Formula & Space group & Theory & Enthalpy of formation [eV/atom] \\
\hline
NaCaBi & Pnma & r2SCAN+rVV10 & -0.8 \\
MgZnHf$_2$N$_4$ & No. 6 & r2SCAN meta-GGA & -1.4 \\